DFT results

When NdSbTe in P4/nmm, No. 129 is calculated with MACE-MPA-0 (machine-learned potential), the energy of formation is -1.2 eV per atom. We ran GGA-PBEsol on Hf3NiO in Cmcm, No. 63 and found that its energy of formation is -1.3 eV per atom. We ran DFT-LDA on CaMnNiP2 in I-4m2, No. 119 and found that its bulk modulus is 113 GPa. When NiAs-type SnCu in P6_3/mmc, No. 194 is calculated with r²SCAN, the lattice constant a is 4.136 Å and the lattice constant c is 5.029 Å. Experimentally, SnCu (P63/mmc) has a = 4.198, c = 5.096 Å (NiAs type). When Y5CuIn4 (110) in P4/mmm, No. 123 (slab thickness = 9.9 Å) is calculated with r²SCAN, the mean distance to the nearest neighbour is 3.117 Å, the distance between the film's outermost nuclei is 7.744 Å and the shortest distance between two atoms is 2.776 Å. We ran HSE on the (001) surface of YZr4N4 in I4/m (4.5 Å film) (remark: doubtful: it includes the strain energy of another functional's geometry) and found that its surface energy is 1.5 J/m². We ran r2SCAN+SOC on In_Pt in fluorite-type PtSn2 in Fm-3m, No. 225 (1 of 8 replaced) (remark: doubtful) and found that its density of states within about 0.4 eV of the Fermi level is 0.425 states/eV per atom. We ran rev-vdW-DF2 on BaGa5 (11-20) in P6/mmm, No. 191 (slab thickness = 9.1 Å) (remark: doubtful: it includes the strain energy of another functional's geometry) and found that its surface energy is 0.7 J/m². We ran GGA-PBEsol on V4MnAl in P4/mmm, No. 123 (remark: without LO-TO splitting) and found that its top optical phonon is 347 cm⁻¹. We ran r2SCAN+D3(BJ) on NbW3S8 in R-3m and found that its density of states within about 0.4 eV of the Fermi level is 0.369 states/eV per atom. We ran MS0 on TaTiNbMo5 in Fmm2, No. 42 and found that its density of states within about 0.4 eV of the Fermi level is 0.734 states/eV per atom. When Sc3Co2Si4 (010) in C2/m, No. 12 (slab thickness = 7.8 Å) is calculated with DFT-LDA, the work function is 4.1 eV.